Computed values

LDA predicts that Hf2ZrAgN [P4/mmm] has a formation energy from the elements of -0.9 eV atom⁻¹.
SCAN gives ordered PbGe0.5Si2.5 [P3m1] a formation energy from the elements of 0.4 eV atom⁻¹.
r2SCAN predicts that Ti6AgSn2 [P-62m] has a formation energy from the elements of -0.1 eV atom⁻¹.
PET-OMat-S (machine-learned potential) gives MoTaAlC [P63mc] a formation energy from the elements of -0.4 eV atom⁻¹.
PBEsol predicts that Ni2B [C2/m] has a formation energy from the elements of -0.3 eV atom⁻¹. When Ni2B (tetragonal, I4/mcm) is measured, the formation enthalpy is -63.8 kJ/mol, or -0.22 eV/atom (298 K).
PBEsol predicts that Ga4AlN4As [Imm2] has a formation energy from the elements of -0.5 eV atom⁻¹.
r2SCAN predicts that BiInSe2 [R-3m] has a formation energy from the elements of -0.4 eV atom⁻¹.
MS0 predicts that HfTiN2O [I4mm] has a formation energy from the elements of -2.2 eV atom⁻¹.
SCAN+rVV10 predicts that Pb2In2STe4 [P-3m1] has a formation energy from the elements of -0.4 eV atom⁻¹.
PBEsol predicts that CsInCl2 [C2/c] has a formation energy from the elements of -1.4 eV atom⁻¹.
r2SCAN+D3(BJ) predicts that CsLiS [P-6m2] (remark: doubtful: it includes the strain energy of another functional's geometry) has a formation energy from the elements of -1.4 eV atom⁻¹.
r2SCAN predicts that W8NbMo [P-1] has a formation energy from the elements of 0.0 eV atom⁻¹.
MACE-MPA-0 (machine-learned potential) predicts that InSn [P63/mmc] (remark: doubtful: it relaxed to a cell whose proportions differ from the given one's by over 8%) has a formation energy from the elements of 0.1 eV atom⁻¹.
r2SCAN+rVV10 gives SrLaNi4 [F-43m] a formation energy from the elements of -0.1 eV atom⁻¹.
PBEsol gives Ti5Mo3 [P4/mmm] a formation energy from the elements of -0.1 eV atom⁻¹.
HSE06 gives SrMgBr2 [R-3m] a formation energy from the elements of -1.4 eV atom⁻¹.
r2SCAN gives ordered MgSe0.6Te0.4 [R3m] a formation energy from the elements of -1.3 eV atom⁻¹.
HSE06 gives Ir2AlSi [Fm-3m] a formation energy from the elements of -0.7 eV atom⁻¹.
r2SCAN predicts that Ta2Ru2IrCo3 [C2/m] has a formation energy from the elements of -0.2 eV atom⁻¹.
BEEF-vdW gives Cu2ZnGeTe4 [I-4] a formation energy from the elements of -0.2 eV atom⁻¹.
SevenNet-0 (machine-learned potential) gives Mg2Zn4S3Se3 [P2/m] a formation energy from the elements of -0.7 eV atom⁻¹.
r2SCAN+D4 gives CuAg [P4/nmm] (remark: doubtful: it includes the strain energy of another functional's geometry) a formation energy from the elements of 0.1 eV atom⁻¹.
PET-OMat-S+D3(BJ) (machine-learned potential) predicts that ordered As2Se1.5Te1.5 [Cm] has a formation energy from the elements of -0.1 eV atom⁻¹.
r2SCAN predicts that Ba3SiSe4O [R3m] has a formation energy from the elements of -2.1 eV atom⁻¹.
PBEsol gives Ba4SbSe2Br [I4/mmm] a formation energy from the elements of -1.8 eV atom⁻¹.
PET-MAD-S 1.6 (machine-learned potential) predicts that Ge2Sn5C [Amm2] has a formation energy from the elements of 0.4 eV atom⁻¹.
MACE-MPA-0 (machine-learned potential) predicts that Rb2MnI4 [I4/mmm] has a formation energy from the elements of -1.2 eV atom⁻¹.
MACE-MPA-0 (machine-learned potential) gives NaLa2TlTe4 [P2/m] a formation energy from the elements of -1.3 eV atom⁻¹.
LDA predicts that Cd5S4Te [I-4m2] has a formation energy from the elements of -0.6 eV atom⁻¹.
PET-OMat-S (machine-learned potential) predicts that Mo5S2Se6Te2 [P3m1] (remark: doubtful: it includes the strain energy of another functional's geometry) has a formation energy from the elements of -0.4 eV atom⁻¹.
PBEsol gives Rb2AgBi [Cmcm] a formation energy from the elements of -0.3 eV atom⁻¹.
PET-MAD-S 1.6 (machine-learned potential) gives Ag2Ga2STe3 [C2] a formation energy from the elements of -0.4 eV atom⁻¹.